First-principles data

Calculations on the etch step H2O2(g) → H2O (near the surface, with no covalent bond to it) + O (on the site's neighbour Si and a further Si), with the surface's Si-Si and As-Si parted (the first reaction of H2O2 near the Si-Si back bond of (*Si)2(*SiH)SiH; doped with As; As in place of a subsurface Si, two bonds from the site) on H-terminated Si(100)-(2×1) (one H per dimer atom) (1.18 nm² slab model) with HSE06-D3(BJ)//r2SCAN+rVV10 (remark: a state is metallic, and so sensitive to the k-mesh; its electronic state is in doubt; its k-points omit Γ, so the gap may be too wide) yield a theoretical electronic gap of the starting thin slab model, counting surface states of 0.00 eV and a theoretical Eg of the thin slab at the TS, surface states included of 0.05 eV.
With HSE06-D3(BJ)//r2SCAN+rVV10, we obtain for the etch step (*N)2SiF2 + HCl(g) → (*N)SiClF2 + *NH (HCl breaking the Si-N back bond; once the site has reacted with 1 HF) on amorphous Si₃N₄ surface terminated with 4.3 NH₂ and 4.3 NH per nm² (central Si with r(Si–F) = 1.59, 1.60 Å and r(Si–N) = 1.71, 1.73 Å before reaction, scissile bond 1.71 Å, A_cell = 1.16 nm²) (remark: one patch of a glass that a learned potential made; one site of one small amorphous model; the surface is metastable, as it has a lower form) a theoretical electronic gap of the starting thin slab model, counting surface states of 4.60 eV, a position of the slab's highest filled level prior to reaction, with the vacuum level set to zero of -5.65 eV and a slab conduction band minimum (CBM) including surface states, relative to vacuum, before reaction of -1.05 eV.